Task: estimate the r²SCAN+rVV10 result for Ba2MnTe3 (Cmcm).
Answer: Mn–Te nearest-neighbor distance 2.71 Å and Ba–Te nearest-neighbor distance 3.44 Å